HSEsol run on (11-20) In2Ga2AlAs5 surface (R3m), 4.2 Å film finished: calculated direct gap E_g,dir = 2.364 eV
PBEsol run on Ta2O5 (Pmmn), (010) surface, 19.5 Å film finished: electron affinity (EA) = 4.66 eV; vs expt.: Ta2O5 (phase not stated): electron affinity = 3.3 eV